Computed values

| Formula | System | Method | Remark | O 1s core-level binding energy (CLBE, from the surface's pre-adsorption vacuum level, aligned to one measured peak) [eV] | O 1s relative binding energy (substrate line set to zero) [eV] |
|---|---|---|---|---|---|
| hydroxylated α-Al₂O₃(0001) surface with 15.3 bridging OH groups per nm² | surface O atom (bonded to 2 Al, and to Co of the adsorbate; accepting an H bond from O; 0.1 Å below the adsorbate-free surface's top heavy atom) beside the adsorbed product of the step O-H* + CoCp2 → O-Co(C5H5)* + CpH, surface concentration Γ = 0.73 nm⁻² | HSE06 ΔSCF on r2SCAN+rVV10 geometries | its lab check passed, but had no case like this; the program warned about the relaxation's electronic state; the product may have lower forms | 533.03 | -1.13 |